First-principles data

intermetallic Ca2Ru2Al (Immm) by r2SCAN → elastic stiffness C11 154 GPa, elastic stiffness C12 97.8 GPa, elastic stiffness C13 33.5 GPa, elastic stiffness C22 184 GPa, elastic stiffness C23 56.0 GPa, elastic stiffness C33 110 GPa